crystal  space group  method  mean Bader basin volume (Li) [Å³]  mean Bader basin volume (Yb) [Å³]  mean Bader basin volume (Ge) [Å³]  mean Bader basin volume (O) [Å³]  mean Bader basin volume (S) [Å³]
Li2YbGeOS3  Cm, #8  r2SCAN meta-GGA  3.5  17.1  11.1  17.2  29.5